DFT results

1. H-terminated Si(110) (one H per surface Si atom), recoil ejection of SiH from the surface, kick 25° from the outward normal at a random open azimuth to the group SiH as a whole, which has 3 Si-Si bonds to the surface and whose Si lies 1.22 Å below the highest atom, 1.25 nm² cell at 0 K, one trajectory after a recoil of 11.61 eV: r2SCAN molecular dynamics kinetic energy of the SiH along the normal (at 7.28 fs) 8.50 eV, kinetic energy of the SiH along the normal (at 13.63 fs) 7.04 eV, kinetic energy of the SiH along the normal (at 21.46 fs) 5.36 eV, kinetic energy of the SiH along the normal (at 30.11 fs) 3.97 eV, kinetic energy of the SiH along the normal (at 40.53 fs) 3.06 eV, kinetic energy of the SiH along the normal (at 53.05 fs) 2.26 eV